Computed values

compound & system & theory & remark & electric quadrupole interaction constant C_Q(⁶⁷Zn) [MHz] \\
\hline
a-InGaZnO₄ (cooling rate 270 K/ps) & Zn atom (bonded to 5 O; to 4 O without the defect; 3.49 Å from the defect) at interstitial H (charge -1; as a hydroxyl; nearest metals Zn at 2.5 Å, Ga at 2.8 Å, In at 2.9 Å, Zn at 3.0 Å and Ga at 3.1 Å) & HSE06 on r2SCAN geometries & such values missed their lab check; a learned potential made the glass; metals trap two of the electrons, and in HSE06 such forms are almost never as stable as charge +1; includes a lasting rearrangement of the glass & -19.5 \\